Calculated properties

formula	system	method	remark	result
dried amorphous SiO2, with strained, exposed Si and 1.4 free OH per nm²	reaction PH2(tBu) → PH(tBu)* + H* (opening one of the surface's Si-O bonds; PH2(tBu) = (tert-butyl)phosphine), 1.45 nm² cell	r2SCAN+rVV10	one patch of a glass that a learned potential made; the slab has a lower form	length of the new P-O bond in the product 1.60 Å; length of the new H-Si bond in the product 1.48 Å
a-HfO2 with an OH site density of 6.7 sites/nm²	reaction PCl3 → PCl2* + Cl*, in-plane cell area 1.19 nm²	r2SCAN+rVV10	one patch of a glass that a learned potential made; other bonds change too	length of the new P-O bond in the product 1.57 Å; length of the new Cl-Hf bond in the product 2.56 Å